Computed values

YSc2MgGa4 (R-3m) | r2SCAN meta-GGA | calculated Eg 0.0 eV